With r2SCAN+rVV10, we obtain for the band of the O-H stretch of weakly hydrogen-bonded OH bonded to Si (the 2nd highest in wavenumber of 3 such; 2 modes per cell) at the reacting site after the step O-H* + HfCp2Cl2 → O-Hf(C5H5)2Cl* + HCl on α-cristobalite SiO$_{2}$(101) with a single-silanol density of 4.9 nm⁻² (A$_{cell}$ = 1.6 nm²) (remark: such values missed their lab check in r2SCAN+rVV10; the product may have lower forms) an intensity-weighted harmonic frequency ΣI_iω_i/ΣI_i of 3732 1/cm and a harmonic frequency with H replaced by D of 2719 1/cm.